crystal & symmetry & case & theory & result \\
\hline
Cs$_{4}$Mg$_{2}$Cd$_{2}$Sb$_{3}$As & Fmm2, no. 42 & at 2 GPa & r2SCAN meta-GGA & mean atomic volume 32.8 Å³ per atom \\
Hf4Zr2CoBi2 & Amm2 & - & MACE-MPA-0 (machine-learned potential) & minimum optical phonon frequency ω$_{min}$ at the Γ point (imaginary modes negative) 57.70 cm-1 \\